DFT-PBEsol gives P substituting for Te (site 1 of 2) in SnGe2SeTe2 [Cm] (1 in 8) (remark: doubtful: it relaxed to a cell whose proportions differ from the given one's by over 8%) a substitution energy of 0.53 eV.
PET-OMat-S (machine-learned potential) gives selenium-site bromine in GeSb2Se2Te2 [R-3m, No. 166] (substituted fraction x = 1/8) a substitution energy of -0.67 eV.
DFT-PBE gives silicon-site antimony (site 2 of 4) in Si6CGe5 [Pmm2, No. 25] (substituted fraction x = 1/12) (remark: doubtful) a substitution energy of 0.09 eV.
SevenNet-0 (machine-learned potential) predicts that phosphorus-site chlorine (site 1 of 2) in Mn6Ni16P7 [Fm-3m, No. 225] (substituted fraction x = 1/7) has a substitution energy of 5.13 eV.
PET-OMat-S (machine-learned potential) gives strontium-site bismuth in tetragonal SrHfO3 [I4/mcm, No. 140] (substituted fraction x = 1/8) a substitution energy of 5.66 eV.
DFT-PBEsol predicts that hafnium-site titanium (next to 2 C and 4 N) in Hf2CN [P-1, No. 2] (substituted fraction x = 1/16) has a substitution energy of 0.52 eV.
DFT-PBEsol gives Sn substituting for Sb in Au5Sb [R32] (1 in 4) (remark: doubtful) a substitution energy of -0.57 eV.
PET-OMAD-S (machine-learned potential) gives gallium-site silicon (site 5 of 5) in ordered Ga0.625Al0.375As [P3m1, No. 156] (substituted fraction x = 1/15) a substitution energy of 0.74 eV.
DFT-PBE predicts that nickel-site iron in NiCuZn2 [Pmmm, No. 47] (biaxial ε∥ = -2.4% on (010) ≡ {001}_tet, doping level 1/8) has a substitution energy of 0.76 eV.
PET-MAD-S 1.6 (machine-learned potential) predicts that titanium-site tantalum in rock-salt TiC [Fm-3m, No. 225] (substituted fraction x = 1/16) has a substitution energy of 0.08 eV.
DFT-PBEsol predicts that titanium-site molybdenum in TiNbH4 [R-3m, No. 166] (substituted fraction x = 1/4) has a substitution energy of 1.55 eV.
SevenNet-0 (machine-learned potential) gives Al substituting for Si (next to 2 Ge, 3 Si, 2 V and 3 W) in VW2Ge3Si3 [Cm] (1 in 9) a substitution energy of -0.12 eV.
DFT-PBE predicts that aluminum-site zinc (site 1 of 2) in GaAl2BSb4 [P3m1, No. 156] (substituted fraction x = 1/8) (remark: doubtful: it includes the strain energy of another functional's geometry) has a substitution energy of 0.34 eV.
vdW-DF-cx predicts that nitrogen-site silicon in wurtzite BN (substituted fraction x = 1/18) (remark: doubtful: it includes the strain energy of another functional's geometry) has a substitution energy of 11.48 eV.
DFT-PBEsol gives sodium-site mercury in Na2Be2O3 [P21/c, No. 14] (substituted fraction x = 1/8) a substitution energy of 4.27 eV.
DFT-r2SCAN gives lanthanum-site yttrium (7-fold site) in La2Ti2O7 [Cmc21, No. 36] (substituted fraction x = 1/8) (remark: doubtful: it includes the strain energy of another functional's geometry) a substitution energy of -0.18 eV.